CCSD(T)//ωB97X-D3(BJ) run on gas-phase dissociative electron attachment e⁻ + AlMe3(OMe2) → AlMe3⁻ + Me2O (remark: not checked against measurements) finished: thermodynamic energy threshold E_thr at 0 K = 0.91 eV